First-principles data

Calculations on an I atom (in HHfI2O; bonded to Hf) of the adsorbed product of the step O-HfI3* + H2O → O-HfI2(OH)* + HI (earlier: HfI4 binds at O-H and loses I as HI) on hydroxylated m-HfO$_{2}$($\bar{1}$11) with terminal and bridging OH coverages of 2.3 and 2.3 nm⁻² (coverage 0.76 × 10¹⁴ cm⁻²) with r2SCAN on r2SCAN+rVV10 geometries (remark: the product may have lower forms) yield a Bader atomic charge q(I) in the electronic ground state of -0.59 e, a final-state partial charge on I from Bader analysis, including the charge of the core hole of 0.13 e and an extra electrons in the adsorbate's Bader volumes with the core hole relative to the ground state (overestimate of charge transfer) of 0.23.